First-principles data

Calculations on Cl-doped In₂O₃ (Ia-3, 4.8×10²⁰ cm⁻³, 1.04% of O sites substituted) (periodic array of neutral dopants, at the undoped r2SCAN lattice, site symmetry 1) with DFT (r2SCAN) (remark: not checked against measurements) yield a mean NN distance d_NN of Cl of 2.519 angstrom, a shortest bond length around Cl of 2.406 angstrom, a largest distance from Cl to a nearest neighbor of 2.646 angstrom, a Cl displacement from the substitutional site of 0.32 angstrom and an average bond length of the replaced host atom before doping of 2.188 angstrom.